Computed values

| compound | system | theory | remark | infrared intensity I⊥ (per cell, field perpendicular to the surface plane) [km/mol] |
|---|---|---|---|---|
| α-cristobalite SiO2(101) with 4.9 single silanols per nm² | band of the O-H stretch of weakly hydrogen-bonded OH bonded to Hf and Si (one mode per cell) at the reacting site after the step O-Hf(OMe)3* + H2S → O-Hf(OMe)2(SH)* + MeOH (earlier: Hf(OMe)4 monomer binds at O-H and loses OMe as MeOH), 1.6 nm² cell | rev-vdW-DF2 | not checked against measurements; the product may have lower forms | 15 |